First-principles data

TmPdGe in Imm2, orthorhombic
functional: r²SCAN
distance between the nearest palladium and germanium atoms: 2.52 Å
distance between the nearest thulium and palladium atoms: 2.91 Å
distance between the nearest thulium and germanium atoms: 2.94 Å

ZrTa8Nb2 in C2/m
functional: r²SCAN
distance between the nearest tantalum and niobium atoms: 2.81 Å
Ta–Ta nearest-neighbor distance: 2.82 Å
distance between the nearest zirconium and tantalum atoms: 2.96 Å

Rb3PbSn2Cl9 in P-3m1, trigonal
functional: r2SCAN+rVV10
distance between the nearest tin and chlorine atoms: 2.72 Å
distance between the nearest lead and chlorine atoms: 2.82 Å
distance between the nearest rubidium and chlorine atoms: 3.55 Å

Ag2MnS3 in Cc
functional: r²SCAN
distance between the nearest manganese and sulfur atoms: 2.20 Å
distance between the nearest silver and sulfur atoms: 2.48 Å

Rb5Ce2Cl12 in C2/m, monoclinic
functional: r2SCAN+U
distance between the nearest cerium and chlorine atoms: 2.73 Å
distance between the nearest rubidium and chlorine atoms: 3.18 Å

Pd8Sn in I4/mmm, tetragonal
functional: r²SCAN
Pd–Pd nearest-neighbor distance: 2.77 Å
distance between the nearest palladium and tin atoms: 2.79 Å

Fe2RhPd2 in C2/m, monoclinic
functional: r²SCAN
Fe–Fe nearest-neighbor distance: 2.58 Å
distance between the nearest iron and palladium atoms: 2.60 Å
distance between the nearest iron and rhodium atoms: 2.63 Å

CaBiInCl6 in P-31c, trigonal
functional: r2SCAN+rVV10
distance between the nearest bismuth and chlorine atoms: 2.72 Å
distance between the nearest calcium and chlorine atoms: 2.73 Å
distance between the nearest indium and chlorine atoms: 3.13 Å

perovskite CaCoH3
functional: r²SCAN
distance between the nearest cobalt and hydrogen atoms: 1.76 Å
distance between the nearest calcium and hydrogen atoms: 2.49 Å

Fr2AgF8 in I4/mmm, tetragonal
functional: r²SCAN
F–F nearest-neighbor distance: 1.44 Å
distance between the nearest silver and fluorine atoms: 1.92 Å
distance between the nearest francium and fluorine atoms: 3.28 Å

HfV2Ru5B2 in P4/mbm, tetragonal
functional: r²SCAN
distance between the nearest ruthenium and boron atoms: 2.14 Å
distance between the nearest hafnium and ruthenium atoms: 2.62 Å
distance between the nearest vanadium and boron atoms: 2.64 Å

ZrTeSeS in P2_1/m, monoclinic
functional: r2SCAN+rVV10
distance between the nearest tellurium and selenium atoms: 2.57 Å
distance between the nearest zirconium and sulfur atoms: 2.60 Å

Ti4Mn in I4/m, tetragonal
functional: r²SCAN
distance between the nearest titanium and manganese atoms: 2.54 Å

CeCm3N4 in Cmmm
functional: r²SCAN
distance between the nearest cerium and nitrogen atoms: 2.51 Å
d_NN(Cm–N): 2.52 Å

CdThV2O8 in I-4m2, tetragonal
functional: r²SCAN
distance between the nearest vanadium and oxygen atoms: 1.70 Å
distance between the nearest thorium and oxygen atoms: 2.33 Å
distance between the nearest cadmium and oxygen atoms: 2.35 Å

SrBiTaO6 in P-31c
functional: r²SCAN
distance between the nearest tantalum and oxygen atoms: 2.00 Å
distance between the nearest bismuth and oxygen atoms: 2.10 Å
distance between the nearest strontium and oxygen atoms: 2.57 Å